DFT results

[r²SCAN] NaHf₂N₃ (P6₃/mmc, #194), (0001) face: surface energy = 1.07 J/m²
[r²SCAN] Li6Ta7N14 (R-3): energy of formation = -1.14 eV per atom